| Compound | Space group | Theory | Result |
|---|---|---|---|
| ZnAuRhLa₂ | P2₁/m | DFT (r2SCAN) | avg. Bader vol. (La) 23.4 Å³; avg. Bader vol. (Rh) 24.0 Å³; avg. Bader vol. (Au) 31.6 Å³; avg. Bader vol. (Zn) 17.7 Å³ |
| Sn₂Pd₂TiHf | Pm | DFT (r2SCAN) | m_e* (⊥ ab) 0.73 m_e; effective mass of electrons along the crystallographic b axis 0.86 m_e; effective electron mass in the a direction 0.86 m_e |
| Al₂SiSe | I-42d | DFT (r2SCAN) | electric field gradient V_zz at Se 0.85 ×10²¹ V/m²; electric field gradient asymmetry η at the selenium nucleus 0.00 |
| CrMo₂B₂ | Immm | DFT (r2SCAN) | lightness in the CIE L*a*b* color space 78; CIELAB red-green coordinate a* 0.00; CIELAB b* 2; colour coordinate C* (CIELAB) 2 |
| Th₄GeTe₄ | C2/m | r2SCAN+rVV10 | mean Bader effective charge Q_B of Th 1.73 e; mean Bader effective charge Q_B of Ge -2.09 e; mean Bader effective charge Q_B of Te -1.21 e |
| VCa₂NaF₈ | Cmmm | hybrid DFT (HSE06) | calculated VBM–CBM gap 3.63 eV |
| Al₄In₃AgSr₂ | P-4m2 | DFT (r2SCAN) | interband ε_2 at 3 eV 18; interband ε_2 at 5 eV 4.4 |
| RhMnSbO₆ | P-31c | hybrid DFT (HSE06) | maximum absolute site-projected moment within Mn spheres 3.49 Bohr magnetons; maximum absolute site-projected moment within Rh spheres 0.32 Bohr magnetons |
| La3SnSb | Cmmm | r2SCAN+rVV10 | N(E_F) including spin-orbit coupling 0.35 per eV per atom |
| BiSr₄PO | I4mm | r2SCAN+rVV10 | in-plane (ab) electron effective mass 0.22 m_e; effective mass of electrons along the crystallographic c axis 1.0 m_e |
| Ti6VRh5 | Cmmm | DFT (r2SCAN) | ω_p 3.64 eV; Fermi-surface rms average of v_F 3.28 ×10⁵ m/s; product of resistivity and mean free path 13.0 ×10⁻¹⁶ Ω m²; plasma frequency along the direction where it is lowest 2.99 eV; largest intraband plasma frequency 4.53 eV; ρλ product along the best axis 8.62 ×10⁻¹⁶ Ω m² |
| thermessaite (K₂AlSO₄F₃) | - | DFT (r2SCAN) | mean Bader effective charge Q_B of K 0.91 e; mean Bader effective charge Q_B of Al 2.63 e; mean Bader effective charge Q_B of S 4.09 e; mean Bader effective charge Q_B of O -1.47 e; mean Bader effective charge Q_B of F -0.89 e |
| Ag₂La₂Si₃ | Cmcm | DFT (r2SCAN) | bare intraband plasma frequency ħω_p 2.36 eV; lowest unscreened intraband plasma energy over electric-field directions 1.43 eV; lowest plasmon frequency 13.80 eV; opaque-surface solar absorptance α_sol 49 %; visible transmittance T_vis at a film thickness of 10 nm 21 %; hyperbolic window width 0.00 eV |
| Pd₅Rh | P4/mmm | DFT (r2SCAN) | ω_p 6.30 eV; Fermi-surface rms average of v_F 4.53 ×10⁵ m/s; product of resistivity and mean free path 7.03 ×10⁻¹⁶ Ω m²; plasma frequency along the direction where it is lowest 5.87 eV; largest intraband plasma frequency 6.50 eV; ρλ product along the best axis 6.36 ×10⁻¹⁶ Ω m² |
| BeTlCsF₄ | P2₁/m | r2SCAN shifted to the HSE06 gap | direct absorption onset at α = 1 μm⁻¹ 5.25 eV; calculated absorption onset relative to the band gap 0.00 eV; direct absorption onset at α = 10 μm⁻¹ 5.42 eV; optical absorption coefficient for vertical transitions at a wavelength of 589 nm 0.00 per μm; η_max of an ideal 0.5 μm thick solar cell (direct transitions only) 0.0 % |
| Rh₂Ca₆N | P2₁/c | DFT (r2SCAN) | N_3d(E_F) of Ca in states/(eV·Ca atom) 0.25; N_4d(E_F) of Rh in states/(eV·Rh atom) 0.18; N_2p(E_F) of N in states/(eV·N atom) 0.23 |